* transition state for diffusion of Cl into the Si-terminated tetragonal WSi2(112) surface, chlorine at 1.2 atoms/nm², between the lowest-energy surface site and the lowest-energy site 2.15–4.3 Å deep: rev-vdW-DF2 (remark: the saddle leads to a state with a displaced host atom) z(Cl) − z(top atoms of clean surface) -3.86 Å, nearest-neighbor Cl–Si distance 2.26 Å, nearest-neighbor Cl–W distance 2.35 Å, Bader charge on Cl -1.01 e